DFT results

According to r2SCAN+rVV10, the band of the bend of OH bonded to two Al (the 2nd highest in wavenumber of 3 such; 2 modes per cell) at the reacting site before the step O-H* + Si(nPr)Cl3 → O-Si(nPr)Cl2* + HCl on hydroxylated α-Al2O3(0001) slab bearing 15.3 bridging OH per square nanometer of surface (1.4 nm² cell) (remark: not checked against measurements; less sure, as it couples to atoms that were held) has an infrared intensity (per cell, field normal to the surface) of 4.8 km/mol.
According to rev-vdW-DF2//r2SCAN+rVV10, a neutral Te atom on As's site in (2×2) reconstruction of clean GaAs(111)B (1.66 nm² cell) (remark: r2SCAN+rVV10 missed its lab check) has a segregation energy from the fifth atomic layer to an adatom's place (negative if favourable) of -0.20 eV, a segregation energy from the fifth atomic layer to the top atomic layer (a threefold site) (negative if favourable) of -0.51 eV and a segregation energy from the fifth atomic layer to the third atomic layer (negative if favourable) of 0.03 eV.
At the level of a collision-limit estimate on ωB97M(2)//PBE0-D3(BJ), the gas-phase reaction Cr(CO)5(PH3) → Cr(CO)5 + PH3 (remark: not checked against measurements) shows a log10 of an upper bound on the high-pressure rate constant in s⁻¹ (200 °C) of -1.0, a log10 of an upper bound on the high-pressure rate constant in s⁻¹ (300 °C) of 2.3 and a log10 of an upper bound on the high-pressure rate constant in s⁻¹ (400 °C) of 4.6.
At the harmonic transition-state theory on r2SCAN+rVV10//rev-vdW-DF2 level, the reaction Hacac* → acac* + H* on Ni/Si-terminated NiSi(010) (axes b < a < c) (Hacac: acetylacetone (enol), acac: acetylacetonate) (remark: the same calculation in rev-vdW-DF2 missed its lab check on barriers) shows a log10 of the forward rate constant in s⁻¹ (200 °C) of 10.8, a log10 of the forward rate constant in s⁻¹ (300 °C) of 11.2, a log10 of the forward rate constant in s⁻¹ (400 °C) of 11.5, a log10 of the backward rate constant in s⁻¹ (300 °C, per site at unit coverages) of 0.7 and a log10 of the reaction probability per collision from the gas (300 °C) of 0.0.